DFT results

Calculations on Mo4FeS8 (F-43m, #216) (at the lattice parameters of V4FeS8) with PBEsol yield a DOS within ~0.4 eV of EF of 0.613 states/eV per atom, a spin polarization near EF of -11.95 % and a highest spin moment of any atom of 2.814 Bohr magnetons.
With SCAN, we obtain for In3Ga3N4As2 (P3m1, #156) a DOS within ~0.4 eV of EF of 0.070 states/eV per atom.
Calculations on Co2PtPd (Cmmm, #65) (AFM, alternating (001) planes) with PBE yield a DOS within ~0.4 eV of EF of 1.658 states/eV per atom and a highest spin moment of any atom of 1.817 Bohr magnetons.
With LDA, we obtain for Ti4Co7Ge6 (Im-3m, #229) a DOS within ~0.4 eV of EF of 0.683 states/eV per atom.
Calculations on V3O4 (Fd-3m, #227) (under biaxial strain of +2.4% in the (001) plane, other dimensions fixed) with MS2 yield a DOS within ~0.4 eV of EF of 0.329 states/eV per atom, a spin polarization near EF of 99.18 %, a highest spin moment of any atom of 2.223 Bohr magnetons, a strain energy of 1.223 meV per atom and a direction-averaged in-plane stress σip (positive for tension) of 7.887 GPa.
With PBE, we obtain for CoAuSe4 (P21/c, #14) (-2% equibiaxial strain in (001)) a DOS within ~0.4 eV of EF of 0.535 states/eV per atom, a strain energy of 6.562 meV per atom and a direction-averaged in-plane stress σip (positive for tension) of -2.654 GPa.
Calculations on Na9Ga4 (Cmcm, #63) (under 1 GPa pressure) with PBEsol (remark: doubtful) yield a DOS within ~0.4 eV of EF of 0.407 states/eV per atom.
Calculations on PdSe (P42/m, #84) (+2% [100] uniaxial strain, lateral dimensions fixed) with PBE yield a DOS within ~0.4 eV of EF of 0.228 states/eV per atom.
With r²SCAN, we obtain for Ga6NP3Sb2 (P3m1, #156) (at the lattice parameters of Al6NP3Sb2) (remark: doubtful) a DOS within ~0.4 eV of EF of 0.063 states/eV per atom.
With r²SCAN, we obtain for Hf3NbO8 (P-4m2, #115) (+1.6% equibiaxial strain in (110)) (remark: doubtful: the average over energy may be far from the value at the Fermi level itself, and can even change the other way) a DOS within ~0.4 eV of EF of 0.256 states/eV per atom.
With PBE+D3(BJ), we obtain for Ta2Mo2S7Se (P3m1) (+1.5% biaxial strain in the (0001) plane) (remark: doubtful) a DOS within ~0.4 eV of EF of 0.330 states/eV per atom.
Calculations on Sn2WMoS8 (Pmm2, #25) (-3% uniaxial deformation along [100]) with r²SCAN+rVV10 yield a DOS within ~0.4 eV of EF of 0.324 states/eV per atom.
With r²SCAN, we obtain for Co3NiSi8 (Cmmm, #65) (+2% uniaxial deformation along [010]) a DOS within ~0.4 eV of EF of 0.244 states/eV per atom, a strain energy of 2.126 meV per atom and a uniaxial stress σ (positive in tension) of 2.812 GPa.
With GFN1-xTB (tight binding), we obtain for WMo2ReS8 (Cm, #8) (-4.5% uniaxial deformation along [010]) (remark: doubtful: it relaxed to a cell whose proportions differ from the given one's by over 8%) a DOS within ~0.4 eV of EF of 0.232 states/eV per atom, a strain energy of 13.99 meV per atom and a uniaxial stress σ (positive in tension) of -5.417 GPa.
With revTPSS, we obtain for NiCu7In4 (P-3m1, #164) (under 4 GPa pressure) a DOS within ~0.4 eV of EF of 0.259 states/eV per atom.
Calculations on Sn3Si4C3Ge4 (R3m, #160) with r²SCAN yield a DOS within ~0.4 eV of EF of 0.248 states/eV per atom.
With BLYP, we obtain for TaTiN2 (Cm, #8) (Imm2 ordered phase, 62% dissimilar pairs) a DOS within ~0.4 eV of EF of 0.580 states/eV per atom.
Calculations on W2MoTaS8 (P3m1, #156) with SCAN (remark: doubtful) yield a DOS within ~0.4 eV of EF of 0.168 states/eV per atom.
Calculations on WHfO4 (Pnc2, #30) with PBEsol yield a DOS within ~0.4 eV of EF of 0.572 states/eV per atom.
Calculations on Sr3CrN3 (P63/m, #176) (+3% uniaxial deformation along [1-100]) with PBE yield a DOS within ~0.4 eV of EF of 0.258 states/eV per atom, a strain energy of 2.575 meV per atom and a uniaxial stress σ (positive in tension) of 1.345 GPa.
Calculations on TaSn3S7Se (P3m1, #156) with r²SCAN+rVV10 yield a DOS within ~0.4 eV of EF of 0.184 states/eV per atom.
With LDA, we obtain for W2Mo2Ge3Si5 (Pm, #6) a DOS within ~0.4 eV of EF of 0.173 states/eV per atom.
Calculations on Ta5B6 (Cmmm) with PBE yield a DOS within ~0.4 eV of EF of 0.253 states/eV per atom.
With PBE, we obtain for WMo2C3 (P-6m2, #187) a DOS within ~0.4 eV of EF of 0.205 states/eV per atom.